Simulation summary

At the transition-state theory on r²SCAN+rVV10 with PBEsol's prefactor level, a single Cu adatom on one layer of pseudomorphic Co on Cu(111) (remark: not checked against measurements; the added element's arrangement is assumed; only a scale, as the barrier is under 3 kT) shows a jump rate per path along the easiest diffusion direction at 25 °C of 3.7e+11 s⁻¹, a jump rate per path along the easiest diffusion direction at 100 °C of 5.2e+11 s⁻¹, a jump rate per path along the easiest diffusion direction at 250 °C of 7.6e+11 s⁻¹ and a jump rate per path along the easiest diffusion direction at 400 °C of 9.5e+11 s⁻¹.